{"compound": "pristine β-Si3N4(0001)", "system": "surface N atom (bonded to H and 2 Si; donating an H bond to O; 0.3 Å below the adsorbate-free surface's top heavy atom) beside reacted acetylacetone (enol) (split into C5H7O2 (on N and Si) and H (on N)), coverage = 0.67/nm2", "method": "HSE06 ΔSCF on r²SCAN+rVV10 geometries", "remark": "its lab check passed, but had no case like this; the surface is metastable, as it has a lower form; other products may be lower", "N 1s BE (vs. E_vac of the adsorbate-free surface, one-point calibration to experiment) [eV]": 403.11, "N 1s relative binding energy (substrate line set to zero) [eV]": 0.46}
{"compound": "an isolated pair of neutral B and Ag atoms", "system": "lowest electronic state found, positive if the Ag end is positive", "method": "scalar-relativistic r²SCAN", "dipole moment μ at an interatomic distance of 0.9 Å [D]": -2.03, "dipole moment μ at an interatomic distance of 1 Å [D]": -1.61, "dipole moment μ at an interatomic distance of 1.1 Å [D]": -1.17, "dipole moment μ at an interatomic distance of 1.2 Å [D]": -0.72, "dipole moment μ at an interatomic distance of 1.3 Å [D]": -0.29, "dipole moment μ at an interatomic distance of 1.4 Å [D]": 0.12}
{"compound": "surface reaction CH3C(CH)OH_ads → CH3C(CH)O_ads + H_ads on single-crystal Ir(211)", "method": "RPBE//rev-vdW-DF2", "remark": "not checked against measurements", "reaction energy with each species adsorbed separately [eV]": -0.56}
{"compound": "gas-phase dissociative ionization e⁻ + HNsBu2 → CH3CH2CHNHCH(CH3)CH2CH3 + CH3⁺ + 2 e⁻", "system": "parent molecule: di-sec-butylamine", "method": "B2GP-PLYP-D3(BJ)//ωB97X-D3(BJ)", "remark": "this method's mean absolute error is over its lab check's limit", "thermochemical threshold at 0 K [eV]": 13.07}
{"compound": "amorphous InGaZnO4 generated with a cooling rate of 270 K/ps", "system": "O atom (bonded to 1 In, 1 Ga and 1 Zn at 1.83 to 2.07 Å) (the lower in coupling of 2 such), pristine, quenched model 1", "method": "HSE06 on r²SCAN geometries", "remark": "such values missed their lab check; a learned potential made the glass", "electric quadrupole coupling constant C_Q of the O-17 nucleus [MHz]": -6.00}
{"compound": "freestanding (010)-oriented monoclinic Hf0.5Zr0.5O2 (P21/c) thin film with a thickness of 6 cation layers", "system": "1 H2O adsorbed on each side of the slab per 27 Å² cell, alternating Hf and Zr cation planes", "method": "r²SCAN+rVV10", "remark": "this method missed its lab check", "surface energy σ (mean of both faces, relative to the crystal and free H2O at 0 K) [J m-2]": 0.79, "adsorption energy per H2O relative to the bare film (negative if favorable) [eV]": -1.488}
{"compound": "near-interface oxygen vacancy in a-Al2O3/a-InGaZnO4", "system": "1.4 Å into the amorphous Al2O3 from interface 2, total charge +1, reaction: H in the O vacancy → the vacancy + H on a nearby anion", "method": "HISS + transition-state theory with a kT/h prefactor", "remark": "one path at one site in one model; may include a change elsewhere in the stack; more than one step, with one saddle converged; the products have a lower arrangement; not checked against measurements", "base-10 logarithm of the reverse rate constant (s⁻¹) including zero-point energy at 125 °C": 0.2, "base-10 logarithm of the reverse rate constant (s⁻¹) including zero-point energy at 400 °C": 5.7}
{"compound": "H3PO4-mediated Si–O bond hydrolysis in Si(OSiH3)F2–OSiH3 (SiO2 cluster model) in water", "system": "microsolvated by 3 extra waters, 1 mol/L etchant, associative route", "method": "LC-ωPBE-D3(BJ)/SMD//B3LYP-D4", "remark": "this method missed its lab check", "effective activation Gibbs energy at 25 °C (maximum rise above the lowest preceding minimum, reactants included) [kJ/mol]": 56.4, "log10 k (Eyring, per bond, k in s⁻¹, 25 °C, 1 M etchant)": 2.9}
{"compound": "Ge(100)-(2×1):H with one H bonded to each Ge of every dimer", "system": "gain peak (mostly the symmetric C-H stretch of CH3 bonded to Si) in the infrared difference spectrum (after less before, reacting groups only, field normal to the surface, 20 cm-1 line width) of the step Ge-H* + SiMe3(NMe2) → Ge-SiMe3* + HNMe2, supercell cross-section 1.3 nm²", "method": "r²SCAN+rVV10", "remark": "the product may have lower forms", "harm. freq. [cm-1]": 3006}
{"compound": "α-cristobalite SiO2(101) surface with a single-silanol density of 4.9 nm⁻²", "system": "reaction O-H* + Si(nPr)Cl3 → O-Si(nPr)Cl2* + HCl (first ligand exchange), periodic surface cell, 1.63 nm²", "method": "r²SCAN+rVV10", "remark": "not checked against measurements", "pre-reaction adsorption energy, negative when bound [eV]": -0.61, "E_rxn (separated products vs. separated reactants) [eV]": -0.48, "ΔE_rxn from the separated reactants to the separated products, at the most favourable site found [eV]": -0.64, "reaction energy from separated reactants to adsorbed products, before desorption [eV]": -0.98, "desorption energy of the gas-phase product [eV]": 0.50}
{"compound": "tetragonal LaSi2 (lanthanum silicide)", "space_group": "I41/amd", "system": "silicon self-interstitial", "method": "GGA-PBEsol", "remark": "the same calculation in r2SCAN missed its lab check on diffusion in compounds; a lower path may exist", "migration barrier in the basal plane [eV]": 0.62, "activation energy for diffusion in the basal plane (formation + migration), stoichiometric crystal at 300 °C [eV]": 2.91, "Em along c [eV]": 1.11, "c-axis diffusion activation energy Q, E_f + Em, stoichiometric composition at 300 °C [eV]": 3.40}
{"compound": "gas-phase dissociative electron attachment e⁻ + Zn(NMe2)2 → Zn(NMe2)⁻ + NMe2", "method": "PBE0-D3(BJ)//ωB97X-D3(BJ)", "remark": "not checked against measurements", "thermochemical threshold at 0 K [eV]": 1.46}
{"compound": "ZrAu3", "space_group": "Pmmn", "system": "r2SCAN structure, axes a < c < b", "method": "r²SCAN with spin–orbit coupling", "ballistic-limit conductance per cross-sectional area, current crossing the (111) plane [×10¹⁵ S/m²]": 0.479}
{"compound": "gaseous Ru(CO)2(PH3)", "system": "name: dicarbonyl(phosphine)ruthenium", "method": "ωB97M-V//ωB97X-D3(BJ)", "contribution from outside the free atoms' occupied shells to the extra electron's orbital in the optimised anion [%]": 6, "RMS radius of the excess-electron orbital in the relaxed anion [Å]": 2.0}
{"compound": "one Ir atom on free-standing monolayer 1T-PtSe2 with one Pt vacancy", "system": "where it lands from above, in a periodic sheet of 47 atoms", "method": "r²SCAN+rVV10", "HOMO energy relative to the vacuum level on the atom's side [eV]": -5.27, "lowest unoccupied level relative to vacuum on the atom side [eV]": -4.64}
{"compound": "BaTiO3 (perovskite)", "system": "(111) epilayer, in-plane strain -2%, space group R3m, pseudocubic a ≤ b ≤ c, monodomain, strain clamped, T = 0 K", "method": "r²SCAN+rVV10 with PBEsol's Born charges and ε∞", "remark": "this method missed its lab check; functionals disagree over twofold along one direction; the cell is polar, so this may be a frozen ferroelectric's response", "mean static relative permittivity": 62.7, "static dielectric constant perpendicular to the film": 44.5, "εs along a": 62.4, "static dielectric tensor component εbb": 62.4, "static permittivity εc": 63.3}
{"compound": "the reaction WOF* → WO* + F* on W(110)", "method": "RPBE//rev-vdW-DF2", "intrinsic activation energy of the surface step, from the adsorbed reactant [eV]": 1.40}
{"compound": "the reaction cyclo[CH2CH2CH2CHCH]* → cyclo[CH2CH2CHCHCH]* + H* on Ru(10-11)", "method": "r²SCAN+rVV10//rev-vdW-DF2", "remark": "not checked against measurements", "reaction energy with each species adsorbed separately [eV]": -0.59}
{"compound": "orthorhombic antipolar HfO2 (space group No. 61, Pbca) containing barium on 3.12% of its cation sites and charge-balancing oxygen vacancies on 1.56% of its O sites", "system": "on a (001) polar-phase template at +1% epitaxial strain, in its own energetically favored orientation, one Hf31BaO63 quasirandom configuration", "method": "GGA-PBEsol", "remark": "not checked against measurements", "energy relative to the polar o-phase (Pca2_1) film [meV per formula unit]": -21.8}
{"compound": "hexagonal MoC (molybdenum carbide)", "space_group": "P-6m2", "system": "interstitial hydrogen atom, energetically preferred site, H with 3 Mo and 6 C neighbors", "method": "r2SCAN meta-GGA", "remark": "rough, from a coarse k-mesh", "V_rel [Å^3]": 2.1}
{"compound": "formation of [SH]⁻ and rearranged [CH2CH2SH]⁺ from HSCH2CH2SH(g) by an electron-impact ion-pair process", "system": "parent molecule: 1,2-ethanedithiol", "method": "B2GP-PLYP-D3(BJ)//ωB97X-D3(BJ)", "remark": "not checked against measurements", "thermochemical threshold at 0 K [eV]": 7.55}
{"compound": "amorphous In-Ga-Zn oxide (In:Ga:Zn = 1:3:6)", "system": "O atom (bonded to 1 In, 2 Ga and 1 Zn; 2.71 Å from the defect) at interstitial H (charge +1; as a hydroxyl; nearest metals Ga at 2.4 Å, Zn at 2.4 Å, Ga at 2.6 Å, In at 2.9 Å and Ga at 3.1 Å)", "method": "r2SCAN meta-GGA", "remark": "not checked against measurements; a learned potential made the glass; without the cell's charged background, about 0.2 eV higher per unit of positive charge; with the core hole its sign may differ", "O 1s XPS binding energy shift (initial-state approximation) referenced to the mean of all O sites in the defect-free film [eV]": 0.51, "O 1s BE shift (initial state only, same atom, defective minus pristine) [eV]": 0.21}
{"compound": "tetragonal (P42/nmc) ZrO2 with Gd on 6.25% of the cation sites, Si on 3.12% of the cation sites and compensating vacancies on 1.56% of the O sites", "system": "stress-free, one quasi-random Zr29Gd2SiO63 cell", "method": "DFT-LDA", "remark": "the same calculation in r2SCAN+rVV10 missed its lab check", "energy difference from the polar Pca2_1 phase, E − E(Pca2_1) [meV per formula unit]": -51.5}
{"compound": "the reaction CH3CH2CH2CH* → CH3CH2CH2C* + H* on Al-terminated γ-TiAl(110)", "method": "r²SCAN+rVV10//rev-vdW-DF2", "remark": "the same calculation in rev-vdW-DF2 missed its lab check; the slab's lower magnetic state isn't used", "intrinsic activation energy of the surface step, from the adsorbed reactant [eV]": 0.43}